Computed values

Within r2SCAN+U, the indium niobium vanadium chloride In₂Nb₆VCl₁₈ (R3̄) is found to have an ω_max of 367 cm^-1, an average phonon wavenumber of 188 cm^-1, an equivalent Debye temperature for the first phonon frequency moment of 361 K, a max. phononic bandgap width of 24 cm^-1, a zero-point energy correction of 35.0 meV/atom and a specific heat c_v at 298 K of 0.420 J g⁻¹ K⁻¹.
heidornite (Na₂Ca₃B₅O₈(SO₄)₂(OH)₂Cl) was studied in DFT (r2SCAN), where its ω_max equals 3640 cm^-1, its average phonon wavenumber equals 604 cm^-1, its equivalent Debye temperature for the first phonon frequency moment equals 1159 K, its max. phononic bandgap width equals 2158 cm^-1, its zero-point energy correction equals 112.4 meV/atom and its specific heat c_v at 298 K equals 0.810 J g⁻¹ K⁻¹.